Computed values

zinc blende Si0.5Ge0.5 [F-43m], interstitial H atom, an ordered alloy, charge +1, C3v symmetry, atom: the defect's H, with 1 Si and 1 Ge as neighbours / r2SCAN / bond angle Si-H-Ge 179 degrees